Computed values

| Crystal | Symmetry | System | Method | Remark | Result |
|---|---|---|---|---|---|
| MoSSe | P$\bar{6}$m2, hexagonal | -2.25% biaxial strain in the (0001) plane | GFN1-xTB (tight binding) | doubtful: it relaxed to a cell whose proportions differ from the given one's by over 8% | harmonic mean of the directional hole effective masses 1.541 m_e; energy difference ΔE with respect to the unstrained lattice 10.56 meV atom⁻¹; mean biaxial stress (tension positive) -4.107 GPa |
| PbSi$_{5}$N$_{8}$ | Pm, monoclinic | - | GGA-PBE | doubtful | harmonic mean of the directional hole effective masses 1.970 m_e |